DFT results

At the PET-OMat-S (machine-learned potential) level, Ca₂LaFeO₆ [R3̄] (-1.2% biaxial strain in the (0001) plane) shows a total energy per atom referenced to zero strain of 3.240 meV per atom and a direction-averaged in-plane stress σ_ip (positive for tension) of -3.207 GPa.